gaseous GeCl4(NMe3), name: tetrachloro(trimethylamine)germanium by ωB97M-V//ωB97X-D3(BJ) -> Cl 3p character of the excess-electron orbital in the fragmented anion 49 %, Ge 4s character of the excess-electron orbital in the fragmented anion 32 %, Ge 4p character of the excess-electron orbital in the fragmented anion 8 %, N 2p character of the excess-electron orbital in the fragmented anion 4 %, RMS orbital radius r_rms of the additional electron in the fragmented negative ion 2.4 Å